{"compound": "tetragonal Ta2CuAl", "space_group": "I4/mmm, No. 139", "method": "BLYP", "formation energy per atom [eV atom⁻¹]": -0.10}
{"compound": "rhombohedral KAg2SbCl6", "space_group": "R-3, No. 148", "method": "PBEsol", "formation energy per atom [eV atom⁻¹]": -0.95}
{"compound": "tetragonal Al2PBi", "space_group": "I-42d, No. 122", "method": "HSE06", "formation energy per atom [eV atom⁻¹]": -0.33}
{"compound": "rhombohedral Nb2Ru3Co", "space_group": "R-3m, No. 166", "method": "r²SCAN", "formation energy per atom [eV atom⁻¹]": -0.05}
{"compound": "hexagonal Nb4SiC2P", "space_group": "P-6m2, No. 187", "method": "PET-OMAD-S (machine-learned potential)", "formation energy per atom [eV atom⁻¹]": -0.76}
{"compound": "Si10GeC", "space_group": "Cm", "method": "optB88-vdW", "remark": "doubtful: it includes the strain energy of another functional's geometry", "formation energy per atom [eV atom⁻¹]": 0.14}
{"compound": "orthorhombic TaNbMo2P4", "space_group": "Pmm2, No. 25", "method": "HSE06", "formation energy per atom [eV atom⁻¹]": -0.92}
{"compound": "monoclinic ordered In0.75Ga0.25P", "space_group": "Pm, No. 6", "method": "PET-MAD-S 1.6+D3(BJ) (machine-learned potential)", "formation energy per atom [eV atom⁻¹]": -0.37}
{"compound": "Ga3AlP2N2", "space_group": "Pmm2", "method": "rVV10", "remark": "doubtful: it includes the strain energy of another functional's geometry", "formation energy per atom [eV atom⁻¹]": -0.37}
{"compound": "Al4ZrTiO10", "space_group": "Amm2", "method": "r2SCAN+D3(BJ)-ATM", "formation energy per atom [eV atom⁻¹]": -3.35}
{"compound": "VNi5", "space_group": "Cmmm", "method": "AM05", "remark": "doubtful: it includes the strain energy of another functional's geometry", "formation energy per atom [eV atom⁻¹]": -0.18}
{"compound": "rhombohedral In3Al5P6As2", "space_group": "R3m, No. 160", "method": "PET-MAD-S 1.6 (machine-learned potential)", "formation energy per atom [eV atom⁻¹]": -0.55}
{"compound": "monoclinic K3Ag2AuCl6", "space_group": "C2/m, No. 12", "method": "rev-vdW-DF2", "formation energy per atom [eV atom⁻¹]": -1.24}
{"compound": "monoclinic YInGaAlAs4", "space_group": "Pm, No. 6", "method": "PET-OMAD-S (machine-learned potential)", "formation energy per atom [eV atom⁻¹]": -0.42}
{"compound": "tetragonal cadmium diphosphide (CdP2)", "space_group": "I4122, No. 98", "method": "SCAN", "remark": "doubtful: it includes the strain energy of another functional's geometry", "formation energy per atom [eV atom⁻¹]": -0.15}
{"compound": "orthorhombic Mn2ZnGaGe2", "space_group": "Cmcm, No. 63", "method": "OFR2", "remark": "doubtful: it includes the strain energy of another functional's geometry", "formation energy per atom [eV atom⁻¹]": -0.12}
{"compound": "Zr6MnFe2Rh3", "space_group": "Cmmm", "method": "r²SCAN", "formation energy per atom [eV atom⁻¹]": -0.46}
{"compound": "rhombohedral Al5P3AsSb", "space_group": "R3m, No. 160", "method": "r2SCAN+SOC", "formation energy per atom [eV atom⁻¹]": -0.58}
{"compound": "Pt5Ga", "space_group": "P-62m", "method": "PET-OMat-S (machine-learned potential)", "formation energy per atom [eV atom⁻¹]": -0.20}
{"compound": "monoclinic Na2Ga2OSe3", "space_group": "C2, No. 5", "method": "PBEsol", "formation energy per atom [eV atom⁻¹]": -1.07}
{"compound": "rhombohedral CuSn2Sb", "space_group": "R3m, No. 160", "method": "r2SCAN+SOC", "remark": "doubtful: it includes the strain energy of another functional's geometry", "formation energy per atom [eV atom⁻¹]": 0.17}
{"compound": "tetragonal Nb4SiGe3Se4", "space_group": "I-42m, No. 121", "method": "r²SCAN", "remark": "doubtful: it includes the strain energy of another functional's geometry", "formation energy per atom [eV atom⁻¹]": -0.61}
{"compound": "tetragonal Zr3FeRh2", "space_group": "P4/mmm, No. 123", "method": "r²SCAN", "formation energy per atom [eV atom⁻¹]": -0.58}
{"compound": "trigonal ScGe2GaSe5", "space_group": "P3m1, No. 156", "method": "LDA", "formation energy per atom [eV atom⁻¹]": -0.72}
{"compound": "monoclinic CaCoS2O8", "space_group": "C2/m, No. 12", "method": "LDA", "remark": "doubtful: it includes the strain energy of another functional's geometry", "formation energy per atom [eV atom⁻¹]": -1.91}
{"compound": "monoclinic K2CuGaF6", "space_group": "C2/m, No. 12", "method": "r²SCAN", "formation energy per atom [eV atom⁻¹]": -2.60}
{"compound": "cubic PdGa2", "space_group": "Fm-3m, No. 225", "method": "r2SCAN-L", "formation energy per atom [eV atom⁻¹]": -0.39}
{"compound": "rhombohedral BaRhCu2", "space_group": "R3m, No. 160", "method": "PET-MAD-S 1.6 (machine-learned potential)", "formation energy per atom [eV atom⁻¹]": -0.14}
{"compound": "monoclinic TaW2S4", "space_group": "C2/m, No. 12", "method": "r²SCAN", "formation energy per atom [eV atom⁻¹]": -0.68}
{"compound": "tetragonal HfTa2V3C6", "space_group": "P4/mmm, No. 123", "method": "r²SCAN", "formation energy per atom [eV atom⁻¹]": -0.63}
{"compound": "orthorhombic VNO2F6", "space_group": "Cmmm, No. 65", "method": "r2SCAN+D3(BJ)-ATM", "formation energy per atom [eV atom⁻¹]": -2.01}
{"compound": "tetragonal Ba2CrNbSO5", "space_group": "I4mm, No. 107", "method": "LAK", "remark": "not the ground state; doubtful: it includes the strain energy of another functional's geometry", "formation energy per atom [eV atom⁻¹]": -2.72}